compound & space group & case & method & remark & result \\
\hline
glassy InGaZnO₄ & - & O atom (bonded to 1 In, 1 Ga and 1 Zn at 1.87 to 2.09 Å), defect-free, quenched sample 1 & r2SCAN with semicore states & such values missed their lab check; a learned potential made the glass & quadrupole coupling C_Q of ¹⁷O 4.30 MHz \\
P impurity at the hcp Ru (112̄2)[11̄00] symmetric tilt GB & - & 1.06 solute atoms per nm² & PBEsol & the same calculation in r2SCAN missed its lab check & segregation energy from its most stable site in bulk Ru (negative if bound) (most stable site) -0.63 eV \\
GaAs & F-43m & Si on As's site at the Ga core of the 90° Shockley partial, Burgers vector 1/6⟨112⟩, line along ⟨110⟩, glide plane (111), core structure: glide set, with the double-period reconstruction, one defect per 16.0 Å of line & r²SCAN & - & distance from Si to its nearest atom (in the bulk, charge -1) 2.37 Å; Löwdin charge of Si (in the bulk, charge -1) -0.07 e \\
Cu₂Al₃ & P3̄m1 & exchange of a host Cu atom with a neighboring Cu vacancy, 2.85 Å jump with fractional vector 0.33, 0.67, 0.32 & RPBE + a wind-force scattering model & the same calculation in r2SCAN missed its lab check; another atom leaves its site on the way; the jump passes through an intermediate minimum & electron-wind coefficient K, the wind's effective charge times the resistivity (negative if pushed along the electron flow) (current along the jump) -118 μΩ cm \\